{"compound": "tetragonal mercury monoxide", "method": "r2SCAN+rVV10, from the optical spectrum", "plasma energy of the free electrons [eV]": 2.65}
{"compound": "Ti2InN MAX phase", "method": "r2SCAN+rVV10, from the optical spectrum", "plasma energy of the free electrons [eV]": 3.41}
{"compound": "Cs6CdC48", "space_group": "Cmmm", "system": "wavelength: 633, thickness: 10", "method": "PBEsol, from the optical spectrum", "plasma energy of the free electrons [eV]": 3.29}
{"compound": "Cu5Zn4Ga", "space_group": "R-3m, No. 166", "method": "r2SCAN, from the optical spectrum", "plasma energy of the free electrons [eV]": 9.18}
{"compound": "O3-type sodium titanium disulfide", "method": "r2SCAN, from the optical spectrum", "plasma energy of the free electrons [eV]": 1.66}
{"compound": "Zr2AlC MAX phase", "space_group": "P63/mmc", "method": "r2SCAN+rVV10, from the optical spectrum", "plasma energy of the free electrons [eV]": 3.92}
{"compound": "PdGe2", "space_group": "Pa-3", "method": "r2SCAN, from the optical spectrum", "plasma energy of the free electrons [eV]": 5.20}
{"compound": "Nb3S4", "space_group": "P63/m", "method": "r2SCAN, from the optical spectrum", "plasma energy of the free electrons [eV]": 1.72}
{"compound": "BaCd2Sn2", "space_group": "I4/mmm, No. 139", "method": "r2SCAN, from the optical spectrum", "plasma energy of the free electrons [eV]": 5.44}
{"compound": "AlB2-type WB2", "space_group": "P6/mmm", "method": "r2SCAN, from the optical spectrum", "plasma energy of the free electrons [eV]": 9.45}
{"compound": "Sr2CaAl3", "space_group": "R-3m, No. 166", "method": "r2SCAN, from the optical spectrum", "plasma energy of the free electrons [eV]": 4.45}
{"compound": "PtAuGa4", "space_group": "P4/mmm, No. 123", "method": "r2SCAN, from the optical spectrum", "plasma energy of the free electrons [eV]": 7.71}
{"compound": "Mg2Al", "space_group": "P-62m, No. 189", "system": "wavelength: 532, thickness: 10", "method": "PBE, from the optical spectrum", "plasma energy of the free electrons [eV]": 7.21}
{"compound": "LiIr2Zn2", "space_group": "R-3m, No. 166", "system": "wavelength: 517, thickness: 10", "method": "r2SCAN+rVV10, from the optical spectrum", "plasma energy of the free electrons [eV]": 5.27}
{"compound": "Si9Sb", "space_group": "I-4m2, No. 119", "method": "r2SCAN+rVV10, from the optical spectrum", "plasma energy of the free electrons [eV]": 2.89}
{"compound": "YNi2Ge2", "space_group": "I4/mmm, No. 139", "method": "r2SCAN, from the optical spectrum", "plasma energy of the free electrons [eV]": 4.97}
{"compound": "SrCaHg2", "space_group": "Fm-3m, No. 225", "system": "wavelength: 633, thickness: 10", "method": "PBEsol, from the optical spectrum", "plasma energy of the free electrons [eV]": 5.41}
{"compound": "LiCdGa", "space_group": "Cmcm, No. 63", "method": "r2SCAN, from the optical spectrum", "plasma energy of the free electrons [eV]": 7.49}
{"compound": "half-Heusler CuCdSb", "method": "r2SCAN+rVV10, from the optical spectrum", "plasma energy of the free electrons [eV]": 5.01}
{"compound": "Pd2CdIn2", "space_group": "P-3m1, No. 164", "system": "wavelength: 633, thickness: 10", "method": "PBEsol, from the optical spectrum", "plasma energy of the free electrons [eV]": 6.58}
{"compound": "SrAu2Ge2", "space_group": "I4/mmm", "method": "r2SCAN, from the optical spectrum", "plasma energy of the free electrons [eV]": 5.79}
{"compound": "Cu3Te2Se", "space_group": "Cmcm, No. 63", "method": "r2SCAN+rVV10, from the optical spectrum", "plasma energy of the free electrons [eV]": 3.10}
{"compound": "Ba3Pt2Sb2", "space_group": "R-3m, No. 166", "method": "r2SCAN+rVV10, from the optical spectrum", "plasma energy of the free electrons [eV]": 2.78}
{"compound": "AcTeSe", "space_group": "P4/nmm, No. 129", "system": "wavelength: 1064, thickness: 10", "method": "r2SCAN, from the optical spectrum", "plasma energy of the free electrons [eV]": 5.00}
{"compound": "Ti2Ag2Al", "space_group": "I4/mmm, No. 139", "method": "r2SCAN, from the optical spectrum", "plasma energy of the free electrons [eV]": 3.56}
{"compound": "CsNb9Se18", "space_group": "P-3m1", "system": "wavelength: 555, thickness: 200", "method": "r2SCAN, from the optical spectrum", "plasma energy of the free electrons [eV]": 1.23}
{"compound": "Cs4HgC16", "space_group": "P-3m1, No. 164", "system": "wavelength: 633, thickness: 10", "method": "PBEsol, from the optical spectrum", "plasma energy of the free electrons [eV]": 2.73}
{"compound": "K2Mg8Cd9", "space_group": "R-3m, No. 166", "method": "r2SCAN, from the optical spectrum", "plasma energy of the free electrons [eV]": 4.26}
{"compound": "LaPtSn", "space_group": "P-62m, No. 189", "system": "wavelength: 633, thickness: 10", "method": "r2SCAN, from the optical spectrum", "plasma energy of the free electrons [eV]": 2.09}
{"compound": "BaNb4O6", "space_group": "P4/mmm, No. 123", "method": "r2SCAN, from the optical spectrum", "plasma energy of the free electrons [eV]": 3.29}
{"compound": "Hf3TiN2Cl4", "space_group": "Pm, No. 6", "method": "r2SCAN+rVV10, from the optical spectrum", "plasma energy of the free electrons [eV]": 3.78}
{"compound": "BaPd2Al2", "space_group": "P4/nmm, No. 129", "system": "wavelength: 633, thickness: 10", "method": "PBEsol, from the optical spectrum", "plasma energy of the free electrons [eV]": 4.69}